When cubic CuLa2Si (No. 225) is calculated with GGA-PBEsol, the volume is 23.8 Å³ per atom.
When triclinic Sc2Y5LaO12 (No. 1) is calculated with MACE-MPA-0 (machine-learned potential), the shear modulus (Hill average) is 59.70 GPa, the Young's modulus (Hill average) is 156.2 GPa, the highest zone-centre vibration of the computed cell is 580.8 cm⁻¹, the energy of mixing from Y3ScO6 and La3ScO6 in the R-3 structure is 6.435 meV/atom, the Poisson's ratio (Hill average) is 0.308 and the longitudinal speed of sound in a polycrystal is 6.667 km/s.